Computed values

alpha-Al2O3 (R-3c), interstitial Ru, charge 0, spin 1, about S6 symmetry, nucleus: Al with 6 O at 1.85 to 2.01 Å, 2.81 Å from the atom with the most spin, mean of 6 alike
functional: DD-PBE0 on HSE06 geometries
remark: the ground state is unsure; the isotropic part lacks core polarization
isotropic hyperfine parameter a for ²⁷Al: -1.84 MHz
²⁷Al anisotropic hyperfine constant b (A∥ = a + 2b): 0.71 MHz

2H-AlN, O_N-Ge_Al, charge +1, spin 1/2, about Cs symmetry, nucleus: Al with 4 N at 1.87 to 1.90 Å, 6.31 Å from the atom with the most spin, mean of 2 alike
functional: PBEsol on HSE06 geometries
remark: this charge is never the stable one; rough, as it's sensitive to the k-mesh; the isotropic part lacks core polarization
isotropic hyperfine parameter a for ²⁷Al: 8.88 MHz
²⁷Al anisotropic hyperfine constant b (A∥ = a + 2b): -0.16 MHz